First-principles data

We ran DFT-LDA on rhombohedral Al₅W in R32, rhombohedral and found that its near-Fermi-level density of states (DOS, window half-width ≈ 0.2 eV) is 0.258 states/eV per atom.
We ran GGA-PBEsol on tetrataenite (FeNi) and found that its near-Fermi-level density of states (DOS, window half-width ≈ 0.2 eV) is 0.631 states/eV per atom, its Fermi velocity averaged over the Fermi surface is 4.507 10⁵ m/s, its spin polarisation of the electronic states near the Fermi level is -31.60 % and its maximum spin magnetic moment on a single atom is 2.598 μB. When Fe0.5Ni0.5 (alloy, Fm-3m) is measured, the ordered moment is 2.6 μB (for Fe, neutron diffraction and magnetometry).
We ran HSE on cubic OsPPd in F4̄3m, cubic (using the OsPdAs cell parameters) and found that its near-Fermi-level density of states (DOS, window half-width ≈ 0.2 eV) is 0.339 states/eV per atom and its Fermi velocity averaged over the Fermi surface is 9.048 10⁵ m/s.
We ran HSE on TiRh3 in Pm-3m (+1.5% uniaxial strain along [111]) and found that its near-Fermi-level density of states (DOS, window half-width ≈ 0.2 eV) is 0.602 states/eV per atom, its Fermi velocity averaged over the Fermi surface is 5.562 10⁵ m/s, its energy relative to the unstrained structure is 4.210 meV atom⁻¹ and its σ_uniaxial (tensile > 0) is 6.503 GPa.
When rhombohedral C₃Nb₄ in R3m, rhombohedral is calculated with BEEF-vdW, the near-Fermi-level density of states (DOS, window half-width ≈ 0.2 eV) is 0.446 states/eV per atom.
We ran GGA-PBEsol on rhombohedral Al₂Bi₃In₂P in R3m, rhombohedral and found that its near-Fermi-level density of states (DOS, window half-width ≈ 0.2 eV) is 0.126 states/eV per atom, its G_Hill is 17.76 GPa, its Young's modulus (Voigt–Reuss–Hill average) is 46.90 GPa, its elastic stiffness coefficient c11 is 67.36 GPa, its elastic stiffness coefficient c12 is 32.00 GPa and its elastic stiffness coefficient c13 is 27.68 GPa.
When Zr3C2 in C2/m (on the lattice of Ti3C2) is calculated with HISS+SOC, the near-Fermi-level density of states (DOS, window half-width ≈ 0.2 eV) is 0.279 states/eV per atom.
When monoclinic CrCuTe₄ in P2/m, monoclinic is calculated with optPBE-vdW, the near-Fermi-level density of states (DOS, window half-width ≈ 0.2 eV) is 0.400 states/eV per atom, the spin polarisation of the electronic states near the Fermi level is -27.65 % and the maximum spin magnetic moment on a single atom is 2.790 μB.
We ran WC on cubic CuV in Pm3̄m, cubic (using the VRu cell parameters) and found that its near-Fermi-level density of states (DOS, window half-width ≈ 0.2 eV) is 1.151 states/eV per atom and its Fermi velocity averaged over the Fermi surface is 2.018 10⁵ m/s.
We ran SCAN on TaNb7 in P4/mmm (on the lattice of TaW7) and found that its near-Fermi-level density of states (DOS, window half-width ≈ 0.2 eV) is 1.298 states/eV per atom.
When rhombohedral GaSSb₃Te₅ in R3m, rhombohedral (under 4 GPa) is calculated with r²SCAN+rVV10, the near-Fermi-level density of states (DOS, window half-width ≈ 0.2 eV) is 0.136 states/eV per atom.
When orthorhombic niobium digermanide (NbGe₂) in Fddd, orthorhombic is calculated with rev-vdW-DF2, the near-Fermi-level density of states (DOS, window half-width ≈ 0.2 eV) is 0.450 states/eV per atom.
We ran r²SCAN on trigonal C₂Ga₂Mo₃V in P3m1, trigonal and found that its near-Fermi-level density of states (DOS, window half-width ≈ 0.2 eV) is 0.640 states/eV per atom.
We ran SG4 on trigonal K₂SSnTe₂ in P3m1, trigonal and found that its near-Fermi-level density of states (DOS, window half-width ≈ 0.2 eV) is 0.629 states/eV per atom.
We ran r²SCAN+SOC on tetragonal LaPdSi in I4₁md, tetragonal (ε_[110] = +0.75%, uniaxial) and found that its near-Fermi-level density of states (DOS, window half-width ≈ 0.2 eV) is 0.574 states/eV per atom, its energy relative to the unstrained structure is 0.323 meV atom⁻¹ and its σ_uniaxial (tensile > 0) is 0.642 GPa.
When PbSi3C3Sn in Pm is calculated with GGA-PBEsol, the near-Fermi-level density of states (DOS, window half-width ≈ 0.2 eV) is 0.279 states/eV per atom.